AlAcO3(211) (Pm-3m, No. 221) by HSE06, as a correction to r2SCAN+rVV10 (remark: about 1.2 eV less on a face of like energy) → ionization energy (HSE06) 7.10 eV, electron affinity χ calculated with HSE06 1.52 eV
LaSbOSe2 (P2_1/m, No. 11) by optB86b-vdW → mass density 5.92 g/cm³, formation energy ΔE_cp relative to the most competing phases -13 meV per atom
BiRh2Sb (P-6m2, No. 187) by r2SCAN+rVV10 → mass density 11.23 g/cm³, formation energy ΔE_cp relative to the most competing phases 21 meV per atom, cohesive energy E_c 4.60 eV/atom, DOS at E_F 0.50 per eV per atom
Tl3HgBr5 (I4/mcm) by HSEsol → net magnetization 0.00 μB per atom
Al4ZnCa3O10 (Pca2_1, No. 29) by hybrid DFT (HSE06) → computed band gap 5.38 eV
defect chalcopyrite Ga2CdTe4 by hybrid DFT (HSE06) → computed band gap 1.95 eV
Cu6AuGe (P-6m2), (10-10) surface by DFT (r2SCAN) → surface formation energy 1.12 J/m2
Sn2AgSb3 (Cc, No. 9), Cl interstitial by r2SCAN+rVV10 (remark: with the framework broken) → binding energy of a single interstitial Cl atom 0.34 eV
ZnAl2Se2S2 (C2), (110) surface by r2SCAN+rVV10 (remark: may be polar) → surface formation energy 0.70 J/m2
Ti3Pb2O8 (C2/m, No. 12), Cu interstitial by the study of a defect (r2SCAN+rVV10, against HSE06's band edges) → defect formation enthalpy at mid-gap E_F under the growth conditions most favourable to the defect 1.06 eV, formation energy of the interstitial with the Fermi level at midgap, referenced to the pure element 1.06 eV
Y3PTe3 (P2_1/m, No. 11) by r2SCAN+rVV10 → net magnetization 0.00 μB per atom
InSbSe (P-3m1), (01-15) surface by r2SCAN+rVV10 → surface formation energy 0.50 J/m2
RuMgB (P6_222, No. 180) by r2SCAN+rVV10 → V/N 13.5 Å³ per atom
PdNbGe (Pnma, No. 62) by DFT (r2SCAN) → mass density 9.49 g/cm³, formation energy ΔE_cp relative to the most competing phases 12 meV per atom, cohesive energy E_c 5.31 eV/atom, DOS at E_F 0.56 per eV per atom
Ca7MnO16 (P1, No. 1) by r2SCAN0 → formation energy per atom -2.00 eV/atom
Cu2Zn (P-3m1) by DFT (r2SCAN) → net magnetization 0.00 μB per atom